DFT results

[HSE06 with spin-orbit coupling where it matters, averaged at 300 K, over all directions] hexagonal InGaS3 in P6_1: mean hole mass in HSE06 = 3.10 mₑ